r²SCAN ΔSCF on r²SCAN+rVV10 geometries gives a Hf atom (in C6H20HfN3O3Zr; bonded to 3 O, and to 2 O of the surface) of the adsorbed product of the step Hf-O-H* + Zr(NMe2)4 → Hf-O-Zr(NMe2)3* + HNMe2 (earlier: HfCl4 binds at O-H and loses Cl as HCl, then H2O replaces the grafted group's Cl with OH, releasing HCl (three times)) on silanol-terminated SiO2 (α-cristobalite, (101) face) with 4.9 single ≡Si–OH sites per nm² (adsorbate coverage of 0.61 per nm²) (remark: not checked against measurements; the product may have lower forms; less sure for a transition metal in a compound) a Hf 4f7/2 CLS in the initial-state approximation, relative to Hf bonded to 4 Cl in an isolated HfCl4 molecule of -1.42 eV. PBEsol with a finer k-mesh on r²SCAN+rVV10 geometries gives a shorted capacitor of tetragonal (P4mm) PbTiO3 (001) between VO2-ended SrVO3(001) electrodes (17 cation planes thick, ending in PbO, cubic perovskite SrVO3 strained to fit the film, abrupt single-domain model) (remark: the same calculation in r2SCAN+rVV10 missed its lab check; carriers spilled into the film in r2SCAN+rVV10, so barriers and fields reflect a pinned band edge, not the interface; includes any change in the interface's bonding) a change in the interfacial barrier EC − EF on ferroelectric switching (P away from minus toward the electrode) of 0.93 eV.